formula, symmetry, method, remark, magnetic moment [μB per atom]
VIBr2, Cmcm, r2SCAN+rVV10, the magnetic order is undecided, 0.5